Calculated properties

| formula | theory | remark | reaction energy (each species adsorbed separately) [eV] |
|---|---|---|---|
| Mo(CH₂CHCH₂)(a) → Mo(CH₂CHCH)(a) + H(a) on the Mo(110) facet | optB88-vdW//rev-vdW-DF2 | this method puts whole depositions too far uphill | -0.23 |
| the reaction CH3C(O)NCH2* → CH3C(O)NCH* + H* on Ru(10-15) | optB88-vdW//rev-vdW-DF2 | not checked against measurements | 0.04 |